At the WC level, ordered BeTe0.5Se0.5 (space group P-4m2, No. 115) (remark: doubtful: it includes the strain energy of another functional's geometry) shows a mixing enthalpy with respect to F-43m BeTe and F-43m BeSe of 37.37 meV per atom.
According to rSCAN, Be4TeSe3 (space group P-43m) has a mixing enthalpy with respect to F-43m BeTe and F-43m BeSe of 34.78 meV per atom.